r²SCAN+rVV10 predicts that rhombohedral V₂TaZrSe₆ (No. 146) has a maximum local magnetic moment of 2.12 Bohr magnetons, a Js of 0.00 T, a spin polarization ratio at the Fermi energy (absolute value) of 0.00 % and a lowest energy among non-FM spin configurations, referenced to FM of -10 meV per magnetic atom.
r2SCAN meta-GGA gives tetragonal Al₂Mn₂Th (No. 139) a bulk modulus K of 84 GPa.
r²SCAN+rVV10 gives Er2O2(SeO4) (I41/acd) (remark: 4f moments left out) a net magnetic moment μ of 0.00 Bohr magnetons per atom.
rev-vdW-DF2 predicts that LiSn2As2 (P-3m1) has a net magnetic moment μ of 0.00 Bohr magnetons per atom.